We ran DFT-r2SCAN on a (010)-oriented Y4CuTe3 surface in #65 and found that its surface energy is 0.57 J/m2.

We ran DFT-PBEsol on a (112)-oriented beta-tantalum oxynitride surface and found that its surface energy is 1.68 J/m2.

We ran DFT-r2SCAN on a (011)-oriented Ba24Sr11ZnO36 surface in #6 and found that its surface energy is 0.44 J/m2.

When the (321) surface plane of phosphorus trioxide (P4O6) in #217 is calculated with r2SCAN+rVV10, the surface energy is 0.07 J/m2.

When a (110)-oriented W2Al3Ge surface in #5 is calculated with DFT-r2SCAN, the surface energy is 1.97 J/m2.

When the (001) surface plane of triniobium aluminide (Nb3Al) in #63 is calculated with DFT-r2SCAN, the surface energy is 2.27 J/m2.

We ran DFT-r2SCAN on a (101)-oriented Ta2V2C3 surface in #12 and found that its surface energy is 2.32 J/m2.

We ran DFT-r2SCAN on a (210)-oriented Nb4GaB surface in #124 and found that its surface energy is 2.70 J/m2.

We ran DFT-r2SCAN on a (110)-oriented chalcopyrite beryllium silicon nitride surface and found that its surface energy is 2.72 J/m2.

When a (130)-oriented Ti4ON4 surface in #87 is calculated with r2SCAN+rVV10, the surface energy is 1.58 J/m2.

When a (100)-oriented PtCd surface in #123 is calculated with DFT-r2SCAN, the surface energy is 1.31 J/m2.

We ran DFT-r2SCAN on a (110)-oriented CdBeGe2N4 surface in #82 and found that its surface energy is 1.72 J/m2.